{"formula": "digallium pentatelluride", "sg": "I4/m", "case": "+1.5% uniaxial strain along [100]", "xc": "HSE06", "cell volume per atom [Å³ per atom]": 33}
{"formula": "BiRh2Nb2Sb", "sg": "P-4m2", "xc": "r2SCAN-L", "remark": "doubtful", "cell volume per atom [Å³ per atom]": 21}
{"formula": "Pd2V2Ta", "sg": "Fmmm", "xc": "PET-MAD-S 1.6 (machine-learned potential)", "cell volume per atom [Å³ per atom]": 15}
{"formula": "CdSrAsI", "sg": "R-3m", "case": "-1% biaxial strain in the (0001) plane", "xc": "HSE06+D3(BJ)", "cell volume per atom [Å³ per atom]": 30}
{"formula": "MoTi3Si2", "sg": "Fmm2", "xc": "HSE06", "cell volume per atom [Å³ per atom]": 15}
{"formula": "ordered Sn0.125Ge0.625Si0.25", "sg": "Cmm2", "case": "+4.5% biaxial strain in the (001) plane", "xc": "LDA", "cell volume per atom [Å³ per atom]": 24}
{"formula": "AlB4N5", "sg": "I-4m2", "case": "+2% uniaxial strain along [110]", "xc": "PBEsol", "cell volume per atom [Å³ per atom]": 7}
{"formula": "ordered Zn0.5Mg0.5O", "sg": "Pmmn", "xc": "PET-MAD-S 1.6+D3(BJ) (machine-learned potential)", "cell volume per atom [Å³ per atom]": 9}
{"formula": "Ba4MgSn", "sg": "P4/mmm", "xc": "SevenNet-0 (machine-learned potential)", "cell volume per atom [Å³ per atom]": 49}
{"formula": "Ga2NiFe5", "sg": "I4/mmm", "case": "-3% biaxial strain in the (100) plane", "xc": "CHGNet 0.3.0 (machine-learned potential)", "cell volume per atom [Å³ per atom]": 12}
{"formula": "1T-HfSe2", "sg": "P-3m1", "case": "-2.4% uniaxial strain along [11-20]", "xc": "r2SCAN+D3(BJ)", "cell volume per atom [Å³ per atom]": 25}
{"formula": "Mg2Zn3CdS2Se4", "sg": "P1", "case": "-3% biaxial strain in the (100) plane", "xc": "PBEsol", "cell volume per atom [Å³ per atom]": 22}
{"formula": "Zn6AuPdIr4", "sg": "I4/mmm", "xc": "HSE06", "cell volume per atom [Å³ per atom]": 14}
{"formula": "LiCaSr", "sg": "P4/nmm", "xc": "r2SCAN+D3(BJ)", "cell volume per atom [Å³ per atom]": 41}
{"formula": "CuCaO2", "sg": "P4/mmm", "case": "+1.6% biaxial strain in the (110) plane", "xc": "optB86b-vdW", "cell volume per atom [Å³ per atom]": 12}
{"formula": "Mo8W2NbTa", "sg": "P-1", "case": "+1.2% biaxial strain in the (100) plane", "xc": "PBEsol", "cell volume per atom [Å³ per atom]": 16}